First-principles data

A H<sub>i</sub>-Li<sub>Ga</sub> pair in wurtzite GaN (charge 0, spin 1/2, about Cs symmetry, nucleus: Ga with 4 N at 1.94 to 1.95 Å, 3.53 Å from the atom with the most spin) was studied in HSE06, where its ⁶⁹Ga nuclear quadrupole coupling eQV_zz/h equals -1.86 MHz, its quadrupolar asymmetry parameter η<sub>Q</sub> equals 0.76, its integrated spin magnetization in the atom's Voronoi volume equals -0.002 electrons, its s contribution to the site's PAW-sphere spin magnetisation equals -0.001 electrons, its N<sub>p</sub>↑ − N<sub>p</sub>↓ in the atom's PAW sphere equals -0.001 electrons and its d-orbital spin population in the atom's PAW sphere equals 0.001 electrons. Cl on O's site next to N on O's site in β-Ga2O3 (space group C2/m) (charge +1, spin 1/2, on the O site with 3 Ga at a mean 1.91 Å and the O site with 3 Ga at a mean 1.87 Å, about C1 symmetry, nucleus: Ga with 4 O at 1.82 to 1.88 Å, 3.4 Å from the atom with the most spin) was studied in PBEsol on HSE06 geometries, where its ⁶⁹Ga nuclear quadrupole coupling eQV_zz/h equals 17.5 MHz and its integrated spin magnetization in the atom's Voronoi volume equals -0.001 electrons.